Calculated properties

[DFT-HSE06] rhombohedral AlF3, lead-for-aluminum substitution (PbAl), atoms exchanged with reservoirs of the pure elements (remark: not checked against measurements): defect formation energy at mid-gap = 8.82 eV, lowest-formation-energy charge state at midgap = -1 e, formation energy in the +1 charge state with the Fermi level at the valence band maximum = 4.73 eV, formation energy in the 0 charge state with the Fermi level at the valence band maximum = 9.04 eV, formation energy in the -1 charge state with the Fermi level at the valence band maximum = 14.09 eV
[DFT-HSE06] ordered In0.125Al0.875N (Cm), interstitial palladium (Pd_i), ordered alloy, elemental reference states for all atomic chemical potentials (remark: a lower state may be missing; a hybrid suits this metal reservoir poorly; not checked against measurements): defect formation energy at mid-gap = 4.99 eV, lowest-formation-energy charge state at midgap = 0.00 e, formation energy in the +3 charge state with the Fermi level at the valence band maximum = 2.12 eV, formation energy in the +2 charge state with the Fermi level at the valence band maximum = 2.37 eV, formation energy in the +1 charge state with the Fermi level at the valence band maximum = 3.44 eV, formation energy in the 0 charge state with the Fermi level at the valence band maximum = 4.99 eV
[r2SCAN+rVV10 with HSE06 band edges] wurtzite CdS (P63mc), interstitial K, with the pure elements as reservoirs (remark: a lower state may be missing; not checked against measurements): defect formation energy at mid-gap = -0.83 eV, lowest-formation-energy charge state at midgap = 1 e
[DFT-HSE06] ordered In0.25Al0.75As (P-43m), rhodium-for-aluminum substitution (RhAl), ordered alloy, elemental reference states for all atomic chemical potentials (remark: a hybrid suits this metal reservoir poorly; not checked against measurements): defect formation energy at mid-gap = 2.09 eV, lowest-formation-energy charge state at midgap = 0.00 e, formation energy in the +1 charge state with the Fermi level at the valence band maximum = 1.60 eV, formation energy in the 0 charge state with the Fermi level at the valence band maximum = 2.09 eV, formation energy in the -1 charge state with the Fermi level at the valence band maximum = 3.19 eV, formation energy in the -2 charge state with the Fermi level at the valence band maximum = 4.97 eV
[DFT-HSE06] Ga7AlAs8 (F-43m), Bi on Al's site, an ordered alloy, with the pure elements as reservoirs (remark: not checked against measurements): defect formation energy at mid-gap = 2.98 eV, lowest-formation-energy charge state at midgap = 1 e, formation energy in the +2 charge state with the Fermi level at the valence band maximum = 1.82 eV, formation energy in the +1 charge state with the Fermi level at the valence band maximum = 2.23 eV, formation energy in the 0 charge state with the Fermi level at the valence band maximum = 3.15 eV
[r2SCAN with HSE06 band edges] ordered In0.25Al0.75P (P-43m), zinc-for-aluminum substitution (ZnAl), ordered alloy, elemental reference states for all atomic chemical potentials (remark: not checked against measurements): defect formation energy at mid-gap = 1.05 eV, lowest-formation-energy charge state at midgap = -1 e
[rev-vdW-DF2 with HSE06 band edges] InAlP2 (P-4m2), Co on Al's site, with the pure elements as reservoirs (remark: not checked against measurements): defect formation energy at mid-gap = 2.12 eV, lowest-formation-energy charge state at midgap = -1 e
[rev-vdW-DF2 with HSE06 band edges] galena (PbS), interstitial chlorine (Cl_i), atoms exchanged with reservoirs of the pure elements (remark: a lower state may be missing; the guest may have taken a host atom's site; not checked against measurements): defect formation energy at mid-gap = 0.75 eV, lowest-formation-energy charge state at midgap = 1 e
[rev-vdW-DF2 with HSE06 band edges] ZrSiO4 (I41/amd), interstitial tantalum (Ta_i), atoms exchanged with reservoirs of the pure elements (remark: a lower state may be missing; an unsure finite-size correction; not checked against measurements): defect formation energy at mid-gap = 4.38 eV, lowest-formation-energy charge state at midgap = 3 e
[r2SCAN+rVV10 with HSE06 band edges] rhombohedral Sb2Te3 (R-3m), Ba on Sb's site, with the pure elements as reservoirs (remark: an unsure finite-size correction; not checked against measurements): defect formation energy at mid-gap = -3.12 eV, lowest-formation-energy charge state at midgap = -1 e
[DFT-HSE06] alpha-GeTe (R3m), O on Te's site, with the pure elements as reservoirs (remark: not checked against measurements): defect formation energy at mid-gap = -0.94 eV, lowest-formation-energy charge state at midgap = -3 e, formation energy in the 0 charge state with the Fermi level at the valence band maximum = -0.87 eV, formation energy in the -2 charge state with the Fermi level at the valence band maximum = -0.20 eV, formation energy in the -3 charge state with the Fermi level at the valence band maximum = 0.14 eV, formation energy in the -4 charge state with the Fermi level at the valence band maximum = 0.79 eV
[rev-vdW-DF2 with HSE06 band edges] ordered Mg0.75Cd0.25Te (P-43m), iridium-for-cadmium substitution (IrCd), ordered alloy, elemental reference states for all atomic chemical potentials (remark: not checked against measurements): defect formation energy at mid-gap = 3.49 eV, lowest-formation-energy charge state at midgap = 0.00 e
[DFT-HSE06] ordered AlSb0.5As0.5 (P-4m2), interstitial carbon (C_i), ordered alloy, elemental reference states for all atomic chemical potentials (remark: a lower state may be missing; not checked against measurements): defect formation energy at mid-gap = 3.94 eV, lowest-formation-energy charge state at midgap = 0.00 e, formation energy in the +1 charge state with the Fermi level at the valence band maximum = 3.77 eV, formation energy in the 0 charge state with the Fermi level at the valence band maximum = 3.94 eV, formation energy in the -1 charge state with the Fermi level at the valence band maximum = 4.89 eV
[r2SCAN with HSE06 band edges] ordered Ga0.125Al0.875N (Cm), calcium-for-gallium substitution (CaGa), ordered alloy, elemental reference states for all atomic chemical potentials (remark: not converged with the cell's size; not checked against measurements): defect formation energy at mid-gap = 1.38 eV, lowest-formation-energy charge state at midgap = -1 e
[DFT-HSE06] ordered ZnSe0.25S0.75 (P-43m), interstitial silicon (Si_i), ordered alloy, elemental reference states for all atomic chemical potentials (remark: a lower state may be missing; not checked against measurements): defect formation energy at mid-gap = 4.33 eV, lowest-formation-energy charge state at midgap = 2 e, formation energy in the +2 charge state with the Fermi level at the valence band maximum = 1.29 eV, formation energy in the 0 charge state with the Fermi level at the valence band maximum = 4.49 eV, formation energy in the -1 charge state with the Fermi level at the valence band maximum = 7.29 eV
[DFT-HSE06] ordered Ga0.25Al0.75P (P-43m), tin-for-gallium substitution (SnGa), ordered alloy, elemental reference states for all atomic chemical potentials (remark: not checked against measurements): defect formation energy at mid-gap = 1.01 eV, lowest-formation-energy charge state at midgap = 1 e, formation energy in the +1 charge state with the Fermi level at the valence band maximum = -0.14 eV
[DFT-HSE06] zinc indium gallium oxide ZnInGaO4 (R3m), antimony-for-zinc substitution (SbZn), atoms exchanged with reservoirs of the pure elements (remark: not checked against measurements): defect formation energy at mid-gap = -0.14 eV, formation energy in the +1 charge state with the Fermi level at the valence band maximum = 0.00 eV
[r2SCAN with HSE06 band edges] ordered Hf0.5Zr0.5O2 (P-1), manganese-for-hafnium substitution (MnHf), ordered alloy, elemental reference states for all atomic chemical potentials (remark: not checked against measurements): defect formation energy at mid-gap = 6.19 eV, lowest-formation-energy charge state at midgap = -1 e
[r2SCAN with HSE06 band edges] bixbyite Sc2O3, barium-for-scandium substitution (BaSc), site 8a, first shell 6 × O at 2.12 Å on average, μ_i = μ_i(elemental) (remark: not converged with the cell's size; not checked against measurements): defect formation energy at mid-gap = 5.23 eV, lowest-formation-energy charge state at midgap = -1 e
[r2SCAN+rVV10 with HSE06 band edges] GaAlSb2 (P-4m2), B on Ga's site, an ordered alloy, with the pure elements as reservoirs (remark: not checked against measurements): defect formation energy at mid-gap = 1.89 eV, lowest-formation-energy charge state at midgap = 0.00 e
[rev-vdW-DF2 with HSE06 band edges] As2Se3 (C2/m), gadolinium-for-arsenic substitution (GdAs), 4i Wyckoff site, 6 Se neighbours, mean distance 2.68 Å, chemical potentials set to the elemental phases (remark: the guest's 4f shell is frozen; not checked against measurements): defect formation energy at mid-gap = -3.93 eV, lowest-formation-energy charge state at midgap = 0.00 e
[DFT-HSE06] tetragonal GeO2, platinum-for-germanium substitution (PtGe), atoms exchanged with reservoirs of the pure elements (remark: a hybrid suits this metal reservoir poorly; not checked against measurements): defect formation energy at mid-gap = 3.65 eV, lowest-formation-energy charge state at midgap = 0.00 e, formation energy in the +1 charge state with the Fermi level at the valence band maximum = 3.16 eV, formation energy in the 0 charge state with the Fermi level at the valence band maximum = 3.65 eV
[r2SCAN+rVV10 with HSE06 band edges] ordered GeSe0.25S0.75 (P-1), yttrium-for-germanium substitution (YGe), ordered alloy, Wyckoff position 2i, CN = 3 (S), d_avg = 2.44 Å, Δμ = 0 relative to the pure elements (remark: not converged with the cell's size; not checked against measurements): defect formation energy at mid-gap = -3.97 eV, lowest-formation-energy charge state at midgap = 1 e
[r2SCAN with HSE06 band edges] ordered Ga0.75Al0.25P (P-43m), potassium-for-gallium substitution (KGa), ordered alloy, elemental reference states for all atomic chemical potentials (remark: not converged with the cell's size; not checked against measurements): defect formation energy at mid-gap = 4.00 eV, lowest-formation-energy charge state at midgap = -1 e
[DFT-HSE06] YAG (Y3Al5O12) (Ia-3d), Ag on Y's site, with the pure elements as reservoirs (remark: a hybrid suits this metal reservoir poorly; not checked against measurements): defect formation energy at mid-gap = 9.89 eV, lowest-formation-energy charge state at midgap = -2 e, formation energy in the +2 charge state with the Fermi level at the valence band maximum = 10.84 eV, formation energy in the +1 charge state with the Fermi level at the valence band maximum = 11.27 eV, formation energy in the 0 charge state with the Fermi level at the valence band maximum = 11.90 eV, formation energy in the -1 charge state with the Fermi level at the valence band maximum = 13.39 eV
[rev-vdW-DF2 with HSE06 band edges] tetragonal perovskite BaTiO3, vanadium-for-titanium substitution, atoms exchanged with reservoirs of the pure elements (remark: the perfect host is probably unstable at 0 K; not checked against measurements): defect formation energy at mid-gap = 1.52 eV, lowest-formation-energy charge state at midgap = 1 e
[DFT-HSE06] ordered In0.75Al0.25As (P-43m), rhodium-for-indium substitution (RhIn), ordered alloy, elemental reference states for all atomic chemical potentials (remark: a hybrid suits this metal reservoir poorly; not checked against measurements): defect formation energy at mid-gap = 1.45 eV, lowest-formation-energy charge state at midgap = 0.00 e, formation energy in the +2 charge state with the Fermi level at the valence band maximum = 1.11 eV, formation energy in the +1 charge state with the Fermi level at the valence band maximum = 1.14 eV, formation energy in the 0 charge state with the Fermi level at the valence band maximum = 1.45 eV, formation energy in the -1 charge state with the Fermi level at the valence band maximum = 2.31 eV
[r2SCAN with HSE06 band edges] zincblende BN, scandium-for-boron substitution (ScB), atoms exchanged with reservoirs of the pure elements (remark: not converged with the cell's size; not checked against measurements): defect formation energy at mid-gap = 5.85 eV, lowest-formation-energy charge state at midgap = 0.00 e
[r2SCAN with HSE06 band edges] ordered Mg0.25Zn0.75Se (P-43m), beryllium-for-magnesium substitution (BeMg), ordered alloy, elemental reference states for all atomic chemical potentials (remark: not checked against measurements): defect formation energy at mid-gap = 1.16 eV, lowest-formation-energy charge state at midgap = 0.00 e
[rev-vdW-DF2 with HSE06 band edges] Pb2ZrTiO6 (R3m), P on O's site, on the 9b site with 1 Zr + 1 Ti + 1 Pb neighbours at a mean 2.19 Å, with the pure elements as reservoirs (remark: an unsure finite-size correction; not checked against measurements): defect formation energy at mid-gap = 4.40 eV, lowest-formation-energy charge state at midgap = 7 e
[rev-vdW-DF2 with HSE06 band edges] LiNbO3-type LiTaO3, barium-for-lithium substitution (BaLi), atoms exchanged with reservoirs of the pure elements (remark: not converged with the cell's size; not checked against measurements): defect formation energy at mid-gap = 0.13 eV, lowest-formation-energy charge state at midgap = 1 e
[rev-vdW-DF2 with HSE06 band edges] cubic CdTe, rhodium-for-cadmium substitution (RhCd), atoms exchanged with reservoirs of the pure elements (remark: not checked against measurements): defect formation energy at mid-gap = 2.15 eV, lowest-formation-energy charge state at midgap = 0.00 e